Computed values

orthorhombic NiLaGe2 in Cmcm; DFT (r2SCAN); magnetic moment per atom 0.00 Bohr magnetons per atom
NH-bridged Si dimer with H on the left atom and Br on the right at a strain of +0.5%; DFT (PBE); steric and strain contribution to the energy 0.16 eV per dimer; ionisation potential 4.66 eV